Calculated properties

Within MS-PBEl, Li substituting for Sn in 4H-SnS2 in P63mc (1 in 8) is found to have a net spin magnetisation per cell of 3.001 Bohr magnetons and a largest atomic spin magnetic moment of 0.304 Bohr magnetons.

O substituting for N in RhCo3N in Pm-3m (1 in 8) was studied in HISS, where its net spin magnetisation per cell equals 55.19 Bohr magnetons and its largest atomic spin magnetic moment equals 2.144 Bohr magnetons.

A neutral missing I atom (v_I) (site 2 of 3) in rhombohedral AgNa4I5 in R-3m (30-atom cell) was studied in LDA (remark: doubtful: the moment doesn't fit the electron count, so bands are partly filled on this k-mesh), where its net spin magnetisation per cell equals 0.868 Bohr magnetons and its largest atomic spin magnetic moment equals 0.014 Bohr magnetons.

An Al dopant on a Nb site (Al_Nb) in monoclinic lanthanum niobate (1 in 4) was studied in r²SCAN, where its net spin magnetisation per cell equals 2 Bohr magnetons.

Within r²SCAN, a Ga dopant on a Mo site (Ga_Mo) in scheelite-type calcium molybdate (1 in 4) is found to have a net spin magnetisation per cell of 3 Bohr magnetons and a largest atomic spin magnetic moment of 0.582 Bohr magnetons.

Within r²SCAN, a Ge dopant on a Bi site (Ge_Bi) (site 2 of 2) in monoclinic Bi2Sr2O5 in P2_1/m (1 in 8) is found to have a net spin magnetisation per cell of 1 Bohr magnetons and a largest atomic spin magnetic moment of 0.126 Bohr magnetons.

Within vdW-DF-cx, a neutral Cr-on-Co antisite in Mg2CrCo3S8 in R-3m (28-atom cell) (remark: not the ground state) is found to have a net spin magnetisation per cell of 8.998 Bohr magnetons and a largest atomic spin magnetic moment of 2.867 Bohr magnetons.

As substituting for O in YVO4 in I41/amd (1 in 24) was studied in GGA-PBEsol, where its net spin magnetisation per cell equals 1 Bohr magnetons and its largest atomic spin magnetic moment equals 0.224 Bohr magnetons.

A neutral missing Mg atom (v_Mg) in cubic NiMg6O8 in Fm-3m (30-atom cell) was studied in r²SCAN+rVV10, where its net spin magnetisation per cell equals 2 Bohr magnetons and its largest atomic spin magnetic moment equals 0.286 Bohr magnetons.

Within GGA-PBEsol, an I dopant on a Te site (I_Te) (6-fold site) in orthorhombic ZnBaTe2O7 in Ama2 (1 in 8) is found to have a net spin magnetisation per cell of 1 Bohr magnetons and a largest atomic spin magnetic moment of 0.161 Bohr magnetons.

A Ta dopant on a Mg site (Ta_Mg) in tetragonal MgC2 (magnesium acetylide) in P4_2/mnm (1 in 16) was studied in mTASK, where its net spin magnetisation per cell equals 0.986 Bohr magnetons and its largest atomic spin magnetic moment equals 0.638 Bohr magnetons.

Within HSE, Fe substituting for Cr in CrAu6In in P4/mmm (1 in 4) (remark: not the ground state) is found to have a net spin magnetisation per cell of 16.42 Bohr magnetons and a largest atomic spin magnetic moment of 4.168 Bohr magnetons.